According to r2SCAN+rVV10, ML MoSe₂ contacted by Cd(10-10) has a vacuum level shift on adding the 2D layer of 0.205 eV.